Crystal, Space group, Case, Functional, Remark, Result
wurtzite GaN, P63mc, "P on N's site next to interstitial Ga, net spin 0 μB at charge +3 and 1 μB at charge +2, in a metastable form at charge +2", hybrid DFT (HSE06), "one charge is never the lowest (negative U); such barriers missed their lab check, and real ones can be far lower", "Marcus electron-capture barrier, q = +3 0.04 eV; hole capture barrier Eb (classical, CCD, initial charge state q = +2) 0.92 eV; Marcus barrier for hole capture in charge state +2 1.01 eV"
c-indium sesquioxide, -, "point defect Ir_{In}, 6-fold O-coordinated In site, mean distance 2.18 Å, total magnetic moment 2 μB for q = +2 and 1 μB for q = +1", HISS, "such barriers missed their lab check, and real ones can be far lower", "Marcus electron-capture barrier, q = +2 0.41 eV"